Calculated properties

| crystal | functional | remark | result |
|---|---|---|---|
| Sn(100) on YF3(010) (β-YF3 structure) | r2SCAN+rVV10 | this method failed a lab check: a work of adhesion's change between two substrates | work of separation (WoS) 0.29 J m-2; adhesion energy Wad (capped at twice the metal's surface energy) 0.29 J m-2; wetting angle 121 ° |
| SiGe(110) with a RbBr(110) overlayer | r2SCAN+rVV10 | - | work of interfacial separation 0.27 J m-2; minimum interfacial distance 2.40 Å; interface dipole potential -2.22 eV |
| Ag(111) with a Pd₁₆S₇(110) overlayer | r2SCAN+rVV10 | - | work of interfacial separation 2.20 J m-2; minimum interfacial distance 2.54 Å; ΔΦ (Pd₁₆S₇ relative to Ag) 0.45 eV |
| Cr(110)/Al₂SiO₅(101) | r2SCAN+rVV10 | this method failed a lab check: a work of adhesion's change between two substrates | work of separation (WoS) 1.51 J m-2; adhesion energy Wad (capped at twice the metal's surface energy) 1.51 J m-2; wetting angle 121 ° |